Q: What does DFT (r2SCAN) give for PtNO₂F₆ [#65] (under 4.5 GPa)?
A: The net magnetization is 0.10 μB/atom.

Q: What does DFT (r2SCAN) give for Mg₂CdO₃ [#164] (remark: without LO-TO splitting)?
A: The highest phonon wavenumber at q = 0 (without LO–TO splitting) is 603 1/cm.

Task: estimate the DFT (LDA) result for FeNO₂F₆ [#65] (under 6 GPa).
Answer: volume 9.5 Å^3/atom

Q: What does r2SCAN+SOC give for CsSnTlCl₆ [#149]?
A: The heat of formation is -1.28 eV atom⁻¹.

Q: What does PBEsol+D3 give for LuGaO₃ [#74] (remark: doubtful: it includes the strain energy of another functional's geometry)?
A: The heat of formation is -2.74 eV atom⁻¹.

Task: estimate the hybrid DFT (HSE06) result for CsYIn2Br5Cl [P1].
Answer: bulk elastic modulus 11 GPa

Task: estimate the HISS result for WNi₆Sn [#123].
Answer: DOS near EF (about ±0.2 eV) 0.486 states/eV per atom

Q: What does DFT (LDA) give for MgCdPd₃Si [#160]?
A: The computed band gap is 0.00 eV.

Task: estimate the hybrid DFT (HSE06) result for ScTa₅ [#65].
Answer: volume 18.8 Å^3/atom

Task: estimate the DFT (r2SCAN) result for YSc₂AlN₄ [#166] (under 6 GPa).
Answer: computed band gap 0.49 eV

Task: estimate the optB88-vdW result for InZn₅ [#123].
Answer: volume 17.4 Å^3/atom

Q: What does DFT (r2SCAN) give for MgCuAl [#74]?
A: The lowest Γ-point phonon frequency excluding acoustic modes (imaginary reported as negative) is 104.1 1/cm.